Simulation summary

HSE06 (relaxed in HSE06) predicts that (O$_{2}$)_i in a-InGaZnO$_{4}$ (270 K/ps quench) (at a site beside a void where it rests at charge 0 as a triplet O2 molecule, with O bonded to no metal, and O bonded to no metal, Fermi level at the conduction band minimum, against O2 gas) (remark: a learned potential made the glass; not checked against measurements, and a related check on crystals missed; without dispersion; one site in one model; includes a lasting rearrangement of the glass) has a formation energy (charge -1) of 0.22 eV. HSE gives interstitial H near the interface of amorphous HfO2 on amorphous InGa3Zn2O8 (6.3 Å into the amorphous InGa3Zn2O8 from interface 1, bonded to 1 O at charge +1, bonded to 1 Ga + 1 Zn at charge -1, Fermi level at the VBM of amorphous InGa3Zn2O8, against H2 molecules) (remark: one site in one model; includes a wider rearrangement of the stack; not converged with the cell's size; not checked against measurements) a formation energy (charge +1) of -3.66 eV.